## MnRb$_{2}$Cl$_{6}$ in Fm-3m
r²SCAN results
net spin moment: 0.00 μ_B/atom